cubic trisodium arsenide in Fm-3m, No. 225, -0.5% uniaxial strain along [110] | SevenNet-0+D3(BJ) (machine-learned potential) | ΔE vs. the undeformed cell: 0.035 meV atom⁻¹ | applied uniaxial stress (σ > 0 for tension): -0.104 GPa
pre-perovskite lead titanium oxide, +3.6% biaxial strain in the (001) plane | PBEsol | ΔE vs. the undeformed cell: 8.811 meV atom⁻¹ | half-trace of the in-plane stress tensor (compression negative): 2.626 GPa
rhombohedral AlIn3As4 in R3m, No. 160, -0.75% biaxial strain in the (0001) plane | PBEsol | ΔE vs. the undeformed cell: 1.193 meV atom⁻¹ | half-trace of the in-plane stress tensor (compression negative): -0.953 GPa
monoclinic NiPt5Co2Si8 in Cm, No. 8, +1% uniaxial strain along [100] | MACE-MPA-0 (machine-learned potential) | ΔE vs. the undeformed cell: 0.675 meV atom⁻¹ | applied uniaxial stress (σ > 0 for tension): 1.569 GPa
HfZrTi2O8 in C222, +1.5% biaxial strain in the (001) plane | PET-OMat-S (machine-learned potential) | ΔE vs. the undeformed cell: 3.554 meV atom⁻¹ | half-trace of the in-plane stress tensor (compression negative): 2.850 GPa
monoclinic Mn3CoFe3 in Cm, No. 8, +1% biaxial strain in the (100) plane | MACE-MPA-0 (machine-learned potential) | ΔE vs. the undeformed cell: 1.368 meV atom⁻¹ | half-trace of the in-plane stress tensor (compression negative): 1.897 GPa
14H-SiC in P3m1, +1.5% biaxial strain in the (10-10) plane | GFN1-xTB (tight binding) | ΔE vs. the undeformed cell: 6.990 meV atom⁻¹ | half-trace of the in-plane stress tensor (compression negative): 6.507 GPa
ZrPbBr6, sheet, -3% biaxial strain in its plane | r2SCAN | ΔE vs. the undeformed cell: 6.539 meV atom⁻¹ | mean normal membrane stress (tension positive): -0.603 N/m
fluorite-type magnesium difluoride, -2% uniaxial strain along [110] | vdW-DF-cx | ΔE vs. the undeformed cell: 0.762 meV atom⁻¹ | applied uniaxial stress (σ > 0 for tension): -1.216 GPa
rhombohedral SnZn3MgO6 in R3m, No. 160, -1% uniaxial strain along [1-100] | PBE | ΔE vs. the undeformed cell: 0.485 meV atom⁻¹ | applied uniaxial stress (σ > 0 for tension): -1.193 GPa
rhombohedral Ni3Pd4 in R-3m, No. 166, +1% biaxial strain in the (0001) plane | MEAM (force field) | ΔE vs. the undeformed cell: 2.611 meV atom⁻¹ | half-trace of the in-plane stress tensor (compression negative): 3.037 GPa
monoclinic Ti3Hf2N5 in C2/m, No. 12, +2% biaxial strain in the (001) plane | PBEsol | ΔE vs. the undeformed cell: 14.13 meV atom⁻¹ | half-trace of the in-plane stress tensor (compression negative): 10.93 GPa